First-principles data

PBEsol ΔSCF on r2SCAN+rVV10 geometries predicts that a surface W atom (bonded to 10 W, and to O and C of the adsorbate; level with the adsorbate-free surface's top heavy atom; one of 2 alike) beside intact adsorbed CoCp(CO)2 on adsorbate-free W(110) (adsorbed at an areal density of 0.88/nm²) (remark: its lab check passed, but had no case like this; at best metastable, as a reacted form is lower) has an EB(W 4f7/2) (EF = 0, calibrated to one experimental line) of 31.47 eV and a tungsten 4f7/2 core-electron binding energy shift (ΔCEBE) from the same level in the substrate of 0.08 eV.